First-principles data

At the DFT (r2SCAN) level, the recoil ejection of Ru from the surface of bare (10-10) face of Ru (momentum imparted at polar angle 25° from the outward normal, azimuth random among open directions, to the outermost Ru (8 Ru–Ru bonds to the surface), cell area 0.92 nm², T = 0 K) shows a mean length of its Ru-Ru bonds to the surface (before the kick) of 2.63 Å, a Bader charge of the kicked Ru (before the kick) of -0.05 e and a mean Bader charge of the Ru bonded to it (before the kick) of -0.01 e.